Formula, Case, Method, Remark, Result
freestanding (100)-oriented tetragonal HfO2 (P42/nmc) thin film with a thickness of 8 cation layers, "indexed on a 3.6 × 3.6 × 5.2 Å cell, 2×1 cell, bare", r2SCAN+rVV10, "not checked against measurements; the film left that phase as it relaxed, and what it became depends on the search", "excess energy per surface area (mean of both faces, relative to the crystal) 1.642 J/m²; energy relative to the bulk monoclinic (P21/c) phase 598.7 meV per cation; magnitude of the difference between its faces' vacuum levels 0.00 eV"
unsupported (001) nanosheet comprising 2 cationic layers of antipolar Pbca-ZrO2, "indexed on a 10.1 × 5.3 × 5.1 Å cell, bare", one-shot HSE06 on r2SCAN+rVV10 orbitals and geometries, "not checked against measurements; the film left that phase as it relaxed, and what it became depends on the search", "excess energy per surface area (mean of both faces, relative to the crystal) 1.183 J/m²; energy relative to the bulk monoclinic (P21/c) phase 1032.5 meV per cation"
a free-standing (001) film of 6 cation layers cut from polar orthorhombic (Pca21) Hf0.5Zr0.5O2, "polar axis c, Hf and Zr in alternate planes, with 1 × (O²⁻ added on the positive face and O²⁻ taken off on the negative face) per 26 Å² cell, faces named by its polarization as cut", r2SCAN on r2SCAN+rVV10 geometries, "not checked against measurements; the film left that phase as it relaxed, and what it became depends on the search", "excess energy per surface area (mean of both faces, relative to the crystal) 1.473 J/m²; energy relative to the bulk monoclinic (P21/c) phase 460.6 meV per cation; vacuum level at the polarization's positive face minus that at its negative face 0.00 eV"